Simulation summary

a short-circuited Pt(001)/PbTiO3(001)/Pt(001) capacitor with a tetragonal P4mm film (17 cation planes thick, ending in PbO, fcc Pt strained to fit the film, abrupt single-domain model, with Sr in place of all the outermost cations at its top interface) was studied in RPBE on r²SCAN+rVV10 geometries (remark: not checked against measurements; carriers spilled into the film in r2SCAN+rVV10, so barriers and fields reflect a pinned band edge, not the interface), where its interface-averaged electron Schottky barrier in the up-polarized state minus that in the down-polarized state equals -0.72 eV.
Within ωB97X-D3(BJ), gaseous PtOBr (name: bromooxoplatinum) (remark: a ground state's spin is unsure) is found to have a harmonic vibrational frequency of mode 1 of 3 (ascending order) of 98 cm⁻¹, a harmonic vibrational frequency of mode 2 of 3 (ascending order) of 286 cm⁻¹ and a harmonic vibrational frequency of mode 3 of 3 (ascending order) of 891 cm⁻¹.
The reaction [C5H7O2]* + MoCl5 → Cl* + [C5H7O2]MoCl4* at a full inhibitor layer of acetylacetone (enol) (bound by Hacac → C5H7O2* + ½ H2; 2.5 per nm²) on clean (0001) surface of ruthenium (1.57 nm² cell, gas at 10 Pa) was studied in transition-state theory on r²SCAN+rVV10 (remark: not checked against measurements; from a constrained structure, not a true saddle; the top may be a constrained point on the way into the layer; with estimated vibrations), where its log10 of the backward rate constant (s⁻¹) at 400 °C equals 2.6.
Within HSE06 on r²SCAN+rVV10 geometries, the AbA/CaC/AcA/CaC polytype of 4-layer MoSe2 (sites lettered from the bottom, anions in capitals) (remark: not checked against measurements) is found to have a mean on-site electrostatic potential of layer 2 with respect to that of layer 1 (layers labeled from the bottom) of 53.0 mV, a mean on-site electrostatic potential of layer 3 with respect to that of layer 2 (layers labeled from the bottom) of 0.3 mV and a mean on-site electrostatic potential of layer 4 with respect to that of layer 3 (layers labeled from the bottom) of -7.5 mV.
Si-Si bond cleavage in SiHF2-SiH3 (a cluster model of silicon) by HF in aqueous solution (3 further explicit waters, etchant at 1 mol/L, associative path) was studied in PBE0-D3(BJ)/SMD//B3LYP-D4 (remark: this method missed its lab check; the change with temperature is unreliable), where its log10 k (Eyring, per bond, k in s⁻¹, 80 °C, 1 M etchant) equals 0.1.
Within LAK, interstitial N in a stack of monoclinic HfO2(010) between TiN(001) electrodes with 7.5 more O per nm² (in the electrode's outer plane at interface 1, 9.4×10¹³ per cm²) (remark: one site in one model; only its sign was checked against measurements) is found to have an electron injection barrier shift (positive = EWF increase) of 0.07 eV.
The reaction O-SiMe2(NMe2)* + NH2 → O-SiMe2(NMeCH2)* + NH3 (hydrogen abstraction by a radical; following O-H* + SiMe2(NMe2)2 → O-SiMe2(NMe2)* + HNMe2; the grafted Si is bonded to one O of the surface) on silanol-terminated SiO2(101) in the α-cristobalite structure, α_OH = 4.9 OH/nm² (single silanols only) (1.63 nm² cell) was studied in r²SCAN+rVV10, where its zero-point energy correction to the activation energy from the adsorbed state equals -0.07 eV, its difference in zero-point energy between the transition state and the separated reactants equals -0.02 eV, its ΔE_ZPE of adsorption, prior to reaction equals 0.05 eV and its ZPE contribution to the overall reaction energy, with reactants and products both at infinite separation equals 0.03 eV.
intermetallic BaAu (Pnma) (r2SCAN structure, axes b < c < a) was studied in r²SCAN + Boltzmann transport with a constant mean free path (remark: not checked against measurements), where its orbital contribution to the transverse MR ratio (3-axis avg., B·λ = 100 T·nm) equals 2.4 %, its orbital contribution to the transverse MR ratio (3-axis avg., B·λ = 1000 T·nm) equals 80 %, its ordinary (orbital) longitudinal magnetoresistance averaged over three axes at a field–mean-free-path product of 100 T nm equals 1.3 % and its ordinary (orbital) longitudinal magnetoresistance averaged over three axes at a field–mean-free-path product of 1000 T nm equals 28 %.
the gas-phase dissociative ionization e⁻ + SiH2(OMe) → SiH2 + OCH3⁺ (rearranged) + 2 e⁻ was studied in B2GP-PLYP-D3(BJ)//ωB97X-D3(BJ) (remark: not checked against measurements), where its thermochemical onset at 0 K equals 10.98 eV.
Within HSE06 on r²SCAN geometries, a Zn atom (bonded to 4 O; 3.66 Å from the defect) at an O vacancy holding two H (charge 0; as two H on metals; the missing O was bonded to 3 In and 1 Zn; nearest metals In at 2.1 Å, Zn at 2.1 Å, In at 2.2 Å, In at 2.6 Å and Zn at 2.9 Å) in amorphous indium-zinc oxide (1:3 In:Zn) (remark: such values missed their lab check; a learned potential made the glass) is found to have an electric quadrupole interaction constant C_Q(⁶⁷Zn) of -25.5 MHz.
Within HSE06 on r²SCAN geometries (VASP), interstitial Na at the intrinsic stacking fault on (111) in SiC (F-43m) (charge +1, relative to its lowest site in the bulk on the polar fault's lower-energy side) (remark: not checked against measurements; uncertain by about 0.01 eV from the potential step across the fault) is found to have a defect site energy at a distance of 1.2 Å from the central plane of the fault in the cation-face direction (coordination: 3 C, 3 Si) of -1.318 eV.
Within rev-vdW-DF2, CH3C(N)NC(CH2)CH2_ad → CH2C(CH2)NC(CH2)N_ad + H_ad on δ-Ni2Si (100) (Ni-terminated, axes b < a < c) is found to have a C–H distance in the transition state, breaking bond of 1.77 angstrom, a transition-state imaginary-mode wavenumber with immobile slab atoms, sign dropped of 613 cm⁻¹, a q_ads(TS), net Bader charge of -1.64 e and a ZPE difference between transition state and initial state of -0.20 eV.